DFT results

Within r2SCAN, Ta$_{79}$Cu$_{15}$Ti$_6$ metallic glass (remark: a learned potential made the glass) is found to have a density of 14.76 g cm⁻³, an average coordination number of 12.6, a bond length (mean) of 2.935 Å and a per-atom formation energy of 0.164 eV per atom.
Within a learned potential, a-Al$_{0.51}$Si$_{0.49}$O$_{0.873}$N$_{0.582}$ is found to have a density of 2.842 g cm⁻³, a number density of 84.63 atoms/nm³ and an average cation coordination of 4.144.
Within r²SCAN+rVV10, amorphous 74.6ZrO$_2$-21.8SiO$_2$-3.6Al$_2$O$_3$ (mol%) (remark: a learned potential made the glass) is found to have a density of 4.736 g cm⁻³, an elastic modulus of 126 GPa, an average cation CN of 5.81, a bond length (mean) of 2.043 Å and a per-atom formation energy of -3.47 eV per atom.
Within r²SCAN+rVV10, a-Hf$_{0.75}$Al$_{0.13}$Si$_{0.12}$O$_{1.505}$N$_{0.287}$ (remark: a learned potential made the glass) is found to have a density of 8.265 g cm⁻³, an elastic modulus of 147 GPa, an average cation CN of 5.74, a bond length (mean) of 2.044 Å and a per-atom formation energy of -3.22 eV per atom.
a-Co$_{60}$P$_{22}$B$_{18}$ was studied in r2SCAN (remark: a learned potential made the glass), where its density equals 7.330 g cm⁻³, its average coordination number equals 10.8, its bond length (mean) equals 2.361 Å and its per-atom formation energy equals -0.162 eV per atom.
Within r²SCAN+rVV10, amorphous 78.8SiO$_2$-17.6BaO-3.6B$_2$O$_3$ (mol%) (remark: a learned potential made the glass) is found to have a density of 2.866 g cm⁻³, an elastic modulus of 53.8 GPa, an average cation CN of 4.42, a bond length (mean) of 1.920 Å and a per-atom formation energy of -3.02 eV per atom.
Fe$_{57}$B$_{35}$Nb$_8$ metallic glass was studied in r2SCAN (remark: a learned potential made the glass), where its density equals 7.187 g cm⁻³, its average coordination number equals 11.7, its bond length (mean) equals 2.423 Å and its per-atom formation energy equals -0.0727 eV per atom.
Within r²SCAN+rVV10, a-Sb$_{12}$Se$_{88}$ (remark: a learned potential made the glass) is found to have a density of 4.498 g cm⁻³, an elastic modulus of 12.0 GPa, a bond length (mean) of 2.460 Å and a per-atom formation energy of 0.0257 eV per atom.